gas-phase reaction Hf(nPr)(OMe)3 → Hf(OMe)3 + nPr by ωB97M-V//PBE0-D3(BJ) (remark: not checked against measurements) -> Gibbs energy of reaction at 700 K and 1 bar 162 kJ/mol
gas-phase reaction Ca(C5Me5)2 → Ca(C5Me5) + C5Me5 by ωB97M-V//PBE0-D3(BJ) (remark: not checked against measurements) -> Gibbs energy of reaction at 700 K and 1 bar 230 kJ/mol
gas-phase reaction LaCp2Et → LaCp2 + Et by ωB97M-V//PBE0-D3(BJ) (remark: not checked against measurements) -> Gibbs energy of reaction at 700 K and 1 bar 140 kJ/mol